InGaZnO4 (amorphous), O atom (bonded to 2 In, 1 Ga and 1 Zn; 3.01 Å from the defect) at an O vacancy holding one H (charge +1; as H on metal; the missing O was bonded to 2 In and 1 Zn; nearest metals In at 2.1 Å, In at 2.1 Å, Zn at 2.3 Å, Ga at 2.9 Å and Zn at 3.1 Å)
functional: HSE06 on r²SCAN geometries
remark: such values missed their lab check; a learned potential made the glass; the structure isn't a minimum in HSE06; the sign means little, as η is near 1
NQCC C_Q for ¹⁷O: -2.61 MHz

unsupported (111) nanosheet comprising 5 cationic layers of orthorhombic Pca21-HfO2, polar c axis, -1.5% in-plane biaxial strain, unpassivated
functional: r²SCAN on r²SCAN+rVV10 geometries
remark: not checked against measurements
energy of the corresponding bulk at the same strain with respect to unstrained monoclinic (P21/c) bulk: 88.7 meV per cation
vacuum level of the positively polarized surface relative to the negatively polarized surface: -2.46 eV

a 6-atom Co cluster on bare TiN(111), ending in Ti, lowest form found, unreacted with the surface
functional: PBEsol
remark: the same calculation in r2SCAN+rVV10 missed its lab check; the slab's magnetism may be an artefact
E/atom above the bulk metal: 0.30 eV
cluster binding energy per atom with respect to atoms in vacuum (> 0 if bound): 5.52 eV
E_4 + E_2 − E_N (adsorbed clusters, N the total number of atoms): 1.21 eV
E_3 + E_3 − E_N (adsorbed clusters, N the total number of atoms): 1.13 eV

reaction HCO(a) → CO(a) + H(a) on RhSi(011) in the MnP structure with Si termination (axes b < a < c)
functional: RPBE//rev-vdW-DF2
remark: not checked against measurements
Δ_rE for separately adsorbed species: -0.33 eV

rutile TiO2 with 1 Ca for Ti and 2 interstitial H in 8 formula units, lowest arrangement found, stress-free, space group Cm, the ideal rutile cell's axes a ≤ b
functional: PBEsol
remark: not checked against measurements
lattice parameter a: 4.584 Å
b lattice parameter: 4.859 Å
c lattice parameter: 3.014 Å
V/Z: 33.48 Å³
largest deviation of α, β or γ from 90°: 4.0 deg

amorphous indium-zinc oxide (1:5 In:Zn), O atom (bonded to 1 In and 3 Zn; 2.75 Å from the defect) at an O vacancy holding two H (charge 0; as two H on metals; the missing O was bonded to 1 In and 3 Zn; nearest metals Zn at 2.0 Å, Zn at 2.1 Å, In at 2.4 Å, Zn at 2.6 Å and Zn at 2.6 Å)
functional: r2SCAN
remark: such values missed their lab check; a learned potential made the glass
NQCC C_Q for ¹⁷O: 2.98 MHz
EFG asymmetry parameter η: 0.48

reaction Ru(C6H6)(chd)* + O* → Ru(chd)* + cyclo[CH(O)CHCHCHCHCH]* on Ru(0001), chd: 1,3-cyclohexadiene
functional: optB88-vdW//rev-vdW-DF2
remark: this method puts whole depositions too far uphill
Δ_rE for separately adsorbed species: -1.20 eV

β-Ga2O3 [C2/m], vacancy of Ga, charge 0, spin 1/2, on the Ga site with 4 O at a mean 1.84 Å, about C1 symmetry, nucleus: Ga with 5 O at 1.88 to 2.10 Å, 3.79 Å from the atom with the most spin
functional: DD-PBE0 on HSE06 geometries
remark: this charge is never the stable one
nuclear quadrupole coupling constant (NQCC) of gallium-69: 29.4 MHz
spin-up minus spin-down electron count in the atom's Voronoi cell: 0.002 electrons

AlMe2Cl adsorbed on dried amorphous SiO2, with strained, exposed Si and 1.4 free OH per nm², coverage 0.69 per nm², reacted: split into AlCH3Cl (on O) and CH3 (on Si), 1 Al-C bond opened
functional: RPBE-D3//r²SCAN+rVV10
remark: the same calculation in r2SCAN+rVV10 missed its lab check; one small patch, and a learned potential made the glass; counts from the monomer, though the vapour can be largely dimers; the surface is metastable, as it has a lower form; other products may be lower
energy change on reactive adsorption of the gas-phase molecule (negative if exothermic): -3.32 eV

rutile-type TiO2 with 1 substitutional Ga on the Ti sublattice and 1 interstitial H per 16-formula-unit cell, lowest-energy configuration found, relaxed to zero stress, space group P1, ideal rutile axes with a ≤ b, single domain at 0 K and constant strain
functional: PBEsol
remark: the same calculation in r2SCAN+rVV10 missed its lab check; the rutile cell can't hold a distortion that may lower it; a very soft mode makes the permittivity uncertain along one axis; functionals disagree over twofold along one direction; the cell is polar, so this may be a frozen ferroelectric's response; undoped rutile TiO2 comes out much too soft
lowest principal static dielectric constant: 160
intermediate principal static dielectric constant: 224
largest eigenvalue of the static dielectric tensor: 690

the gas-phase dissociation GeCl2(NMe2) → GeCl2 + NMe2
functional: PBE0-D3(BJ)//ωB97X-D3(BJ)
remark: not checked against measurements
BDE at 0 K: 1.25 eV

bare molybdenum(110), TaCl5 adsorbed on a full inhibitor layer of butanethiol (bound by BuSH → C4H9S* + ½ H2; 5.9 per nm²), less one molecule per cell,, slab cell with a surface area of 1.54 nm²
functional: transition-state theory on optB88-vdW//r²SCAN+rVV10
remark: not checked against measurements; its electronic state is in doubt; the adsorbed precursor is ionized, so this holds only at about one per cell; with estimated vibrations
activation energy of non-dissociative desorption at 400 °C (Arrhenius): 0.70 eV
log10 of the molecular desorption rate constant in s⁻¹ at 250 °C: 9.9
log10 of the molecular desorption rate constant in s⁻¹ at 400 °C: 11.5
log10 of the molecular desorption rate constant in s⁻¹ at 550 °C: 12.4

gas-phase dissociative ionization e⁻ + RhCp(PF3) → RhCp⁺ + PF3 + 2 e⁻
functional: ωB97M-V//ωB97X-D3(BJ)
remark: not checked against measurements; a ground state's spin is unsure
E_th (thermochemical, 0 K): 8.32 eV

cyclopentadiene dehydrogenation (CpH* → (Cp)* + H*) on Rh(211)
functional: harmonic transition-state theory on optB88-vdW//rev-vdW-DF2
remark: the same calculation in rev-vdW-DF2 missed its lab check on barriers
log10(k_f/s⁻¹) at 200 °C: 7.2
log10(k_f/s⁻¹) at 300 °C: 8.2
log10(k_f/s⁻¹) at 400 °C: 8.9
log₁₀(k_−1/s⁻¹), reverse step, per site with θ = 1 for each reacting adsorbate, T = 300 °C: 4.9
log10 of the fraction of gas-phase collisions with the surface that lead to reaction at 300 °C: 0.0

amorphous In-Zn oxide (In:Zn = 1:3), In atom (bonded to 6 O; 3.58 Å from the defect) at an O vacancy holding one H (charge +1; as H on metal; the missing O was bonded to 1 In and 3 Zn; nearest metals In at 1.9 Å, Zn at 2.0 Å, Zn at 2.0 Å, Zn at 2.3 Å and Zn at 3.4 Å)
functional: LAK on r²SCAN geometries
remark: such values missed their lab check, which had only other elements; a learned potential made the glass; includes a lasting rearrangement of the glass
¹¹⁵In quadrupolar coupling constant C_Q: 199 MHz

cubic Ir [Fm-3m, cubic], substitutional P on the Ir site at the (111) intrinsic stacking fault
functional: PBEsol on r²SCAN geometries
remark: not checked against measurements; a lower structure may be missing
segregation energy at the site closest to the fault plane (negative = bound): -0.330 eV

Zr-substituted perovskite SrTiO3 (3 Zr on Ti sites per 8 formula units), constant-strain, single-domain values at 0 K for one stress-free quasirandom P1 structure, pseudocubic axes ordered a ≤ b ≤ c
functional: PBEsol
remark: the same calculation in r2SCAN+rVV10 missed its lab check; the cell is polar, so this may be a frozen ferroelectric's response; omits the quantum motion that keeps real SrTiO3 non-polar
average static permittivity ⟨ε_s⟩: 68.9
ε_s along a: 68.4
static ε_r along b: 68.9
static relative permittivity along the c axis: 69.5

amorphous mixed oxide of indium, gallium and zinc in the atomic proportions 5:1:3, O atom (bonded to 3 In at 2.06 to 2.18 Å), sample 3, generated by quenching, no defect introduced
functional: r²SCAN with semicore states
remark: such values missed their lab check; a learned potential made the glass
NQCC C_Q for ¹⁷O: 4.85 MHz

pristine (101) face of TiO2 in the anatase structure, ordered monolayer of the phosphonic acid C18H39O3P (R-PO(OH)2 → RPO3H* + H*, R = octadecyl, H* on a surface anion), packing density 5.17 molecules/nm², 2 per supercell
functional: rev-vdW-DF2
remark: this kind of calculation missed its lab check; protons moved, so the layer isn't quite the equation's product
film thickness from the topmost atom of the uncoated substrate to the topmost atom of the monolayer, ignoring hydrogen: 23.4 Å

a stack of α-In2Se3-type In2S3 (fourfold side up), α-In2Se3-type In2S3 (fourfold side down) and α-In2Se3-type In2S3 (fourfold side down) (bottom to top) in AcBbA BaAcB AbBcA stacking, sites lettered from the bottom, anions in capitals
functional: LDA
remark: not checked against measurements; rough, as the gap is nearly or fully closed
vdW gap d_vdW between layers 1 and 2 from the bottom (atomic plane to atomic plane): 2.877 Å
vdW gap d_vdW between layers 2 and 3 from the bottom (atomic plane to atomic plane): 2.801 Å

gas-phase dissociation TaO(OMe) → Ta(OMe) + O
functional: PBE0-D3(BJ)//ωB97X-D3(BJ)
remark: not checked against measurements
BDE at 0 K: 8.07 eV

a shorted capacitor of wurtzite AlN (0001) between Ti-ended TiN(111) electrodes, 12 cation planes thick, rock-salt TiN strained to fit the film, abrupt single-domain model, at the interface that the polarization points toward
functional: r²SCAN+rVV10
remark: not checked against measurements; the film reconstructed here
surface density of contacts between the film's Al and the electrode's Ti: 36.0 per nm²
d_min(Al_film–Ti_electrode): 2.88 Å
mean contact distance between the film's aluminum and the electrode's titanium atoms: 2.88 Å

O vacancy occupied by two H in amorphous In-Ga-Zn oxide with In:Ga:Zn = 4:2:3, site-averaged value
functional: HISS + transition-state theory with r²SCAN prefactors
remark: a learned potential made the glass; not checked against measurements; in r2SCAN it would probably ionise first at some sites; a larger cell would probably lower r2SCAN's barrier at most sites
log10 of the lowest-barrier hop rate per second, two H on metals → H2, charge 0, 100 °C: -8.6
log10 of the lowest-barrier hop rate per second, two H on metals → H2, charge 0, 250 °C: -2.3
log10 of the lowest-barrier hop rate per second, two H on metals → H2, charge 0, 400 °C: 1.3

activated complex of the insertion HfF4(g) + SiH2(g) → Hf(SiH2F)F3(g), S = 0 pathway, step 2 of 2
functional: ωB97X-D3(BJ)
length of the Hf–F bond that is cleaved in the reaction: 2.71 Å
MBO of the Hf–F bond that breaks in the reaction: 0.10
distance between the Hf and Si atoms that become bonded in the reaction: 2.66 Å
MBO(Hf–Si) for the bond formed during the reaction: 0.91
distance between the Si and F atoms that become bonded in the reaction: 1.67 Å
MBO(Si–F) for the bond formed during the reaction: 0.90